Task: estimate the r²SCAN result for Ti5Si2C3 MAX phase.
Answer: single-crystal elastic constant C11 359 GPa, single-crystal elastic constant C12 87.3 GPa, single-crystal elastic constant C13 103 GPa, single-crystal elastic constant C33 365 GPa, single-crystal elastic constant C44 157 GPa and single-crystal elastic constant C14 -0.8 GPa

Task: estimate the r2SCAN+rVV10 result for monoclinic Sr2PdBi2 (space group C2/m, No. 12).
Answer: closest Pd–Bi contact distance 2.78 angstrom and closest Sr–Bi contact distance 3.39 angstrom

Q: What does r²SCAN give for monoclinic Zr3NiPd3As4 (space group Pm, No. 6)?
A: The orbital-resolved DOS at EF for Zr 4d (eV⁻¹ per Zr atom) is 0.18, the orbital-resolved DOS at EF for Ni 3d (eV⁻¹ per Ni atom) is 0.18, the orbital-resolved DOS at EF for Pd 4d (eV⁻¹ per Pd atom) is 0.066, the orbital-resolved DOS at EF for As 4s (eV⁻¹ per As atom) is 0.004 and the orbital-resolved DOS at EF for As 4p (eV⁻¹ per As atom) is 0.069.

Q: What does r²SCAN give for orthorhombic Sc2RhB6 (space group Pbam, No. 55)?
A: The reflectance at 450 nm is 46 %, the reflectance at 550 nm is 45 %, the reflectance at 633 nm is 46 % and the reflectance at 650 nm is 46 %.